First-principles data

formula & symmetry & system & functional & result \\
\hline
tetragonal W2TeO9 & P4/mmm, #123 & - & HSE06 & calculated smallest valence-to-conduction band gap at the same k-point 2.549 eV \\
tetragonal ordered AlP0.5Sb0.5 & P-4m2, #115 & -2.4% strain applied along the [100] axis & rev-vdW-DF2 & V/N 24.8 Å³ per atom \\
tetragonal Al2Ag2Li & P4/nmm, #129 & - & PET-OMAD-S (machine-learned potential) & lowest zone-center optical phonon frequency (negative if imaginary) 38.86 cm^-1 \\
Ta3FeS6 & P6322 & - & HSE06 & maximum local spin moment 1.327 Bohr magnetons \\
monoclinic ordered Si0.5Ge0.5 & Pm, #6 & -0.8% strain applied along the [010] axis & PBE & a 6.528 Å; unit cell dimension b 3.920 Å; cell parameter along the c axis 6.859 Å; mass density 3.811 g/cm³; average nearest-neighbor distance ⟨dNN⟩ 2.406 Å; distance from silicon to the closest atom in its first coordination shell 2.380 Å \\
tetragonal Cu9NiPt2 & P4/mmm, #123 & -1% isotropic strain within the (110) plane & LDA & E(ε) − E(0) 2.142 meV per atom; mean in-plane stress σ∥ (positive = tensile) -3.006 GPa \\
orthorhombic ordered AgCl0.6I0.4 & Immm, #71 & - & GFN1-xTB (tight binding) & V/N 24.6 Å³ per atom \\
trigonal Mo2W2S5Se3 & P3m1, #156 & +3% biaxial strain in (0001), no Poisson relaxation & PBE+D3(BJ) & E(ε) − E(0) 25.39 meV per atom; mean in-plane stress σ∥ (positive = tensile) 7.128 GPa \\
hexagonal Ge3C & P6_3mc, #186 & - & PBE & elastic-constant Debye temperature TD 389.1 K \\
monoclinic Sc3GaIn2N6 & Cm, #8 & - & PET-MAD-S 1.6 (machine-learned potential) & V/N 14.1 Å³ per atom \\
Ge2SbGaTe5 & P3m1 & +1.5% biaxial strain in the (0001) plane, other dimensions held & LDA+SOC & average DOS within approximately ±0.2 eV of the Fermi level 0.327 states/eV per atom \\
trigonal SnTiS4 & P3m1, #156 & P = 0.5 GPa & PBE+D3(BJ) & calculated band-gap energy 0.32 eV \\
Mn2Fe5NiB4 & Pm & - & LDA & V/N 8.3 Å³ per atom \\
hexagonal Ni6HfGe3Si3 & P-6m2, #187 & - & PBEsol & ΔHf -0.51 eV atom⁻¹ \\
Ba2ZrSnO6 & P4/mmm & - & PBE & elastic-constant Debye temperature TD 499.4 K \\
MoSTe & P63mc & - & PBE+D3(BJ) & V/N 20.3 Å³ per atom \\